Calculated properties

* K2HfNiAs2 [P-4m2]: HSE06 calculated band gap 0.49 eV